According to r2SCAN meta-GGA, Hf at the Mo/β-Si3N4 coincidence phase boundary, (110) plane of Mo against (0001) plane of β-Si3N4 (most stable site, one solute atom per 1.05 nm², matched at 15:2 surface cells, rotated by 19.5°, Si3N4 strained by 3.6% and 1.5%) (remark: an idealized interface, with no sites tried inside the Si3N4) has a shortest Hf-N distance from the solute of 2.16 Å, a shortest Hf-Mo distance from the solute of 2.79 Å, a Bader charge of the Hf solute of 1.56 e and a Voronoi volume of the Hf solute of 16.5 Å³.